Task: estimate the OFR2 result for Ru2NiAl3 (P4/mmm).
Answer: calculated bandgap energy 0.00 eV

Task: estimate the PBEsol result for CsRbF₂ (P4/mmm).
Answer: calculated bandgap energy 6.19 eV

Q: What does DSH give for Rb₂HOBr (P2₁/m) (-1% [001] uniaxial strain)?
A: The calculated bandgap energy is 7.58 eV.

Task: estimate the PET-OMAD-S (machine-learned potential) result for MgB₂C₂ (I4/mcm).
Answer: frequency of the lowest Γ-point optical mode (negative values denote imaginary frequencies) -148.5 cm^-1

Task: estimate the r2SCAN result for MnRhTe (F-43m).
Answer: volume 19.3 Å3/atom

Task: estimate the PET-OMAD-S (machine-learned potential) result for BaCdPb (P6₃/mmc) (remark: doubtful: it relaxed to a cell whose proportions differ from the given one's by over 8%).
Answer: bulk modulus B 26 GPa

Q: What does PBEsol give for Ti₂TaRe₃ (P3m1)?
A: The elastic stiffness c33 is 379.6 GPa, the elastic stiffness c44 is 112.2 GPa, the ħω_p (directional average) is 4.889 eV, the ωp (basal plane) is 4.940 eV, the c-axis Drude plasma frequency is 4.786 eV and the orientationally averaged ρλ figure of merit is 10.53 10⁻¹⁶ Ω m².

Q: What does PBEsol give for Ni₃In₂Sn (R32)?
A: The electronic DOS in a window of about ±0.4 eV centered on the Fermi energy is 0.507 states/eV per atom, the modulus of rigidity (Hill average) is 35.13 GPa, the Young's modulus E in the Hill approximation is 95.74 GPa, the max. Γ phonon freq. (computed cell) is 236.7 cm^-1, the polycrystalline Poisson's ratio ν (Hill average) is 0.363 and the longitudinal acoustic velocity (polycrystalline average) is 4.361 km s⁻¹.